Computed values

Compound; Symmetry; Case; Method; Result
B2Te5 (100) surface; I4/m; 16.0 Å slab; HSE06 hybrid DFT; ionization energy 5.44 eV
IrCoSi2; P21; -; SevenNet-l3i5 (machine-learned potential); volume 12.3 Å³ per atom
YCuAs2 (100) surface; P4/nmm; 3.9 Å slab; GGA-PBEsol; density of states within about 0.2 eV of the Fermi level 0.265 states/eV per atom
W2Mo2Se3Te5; Pm; -; r2SCAN+D3(BJ); density of states within about 0.4 eV of the Fermi level 0.247 states/eV per atom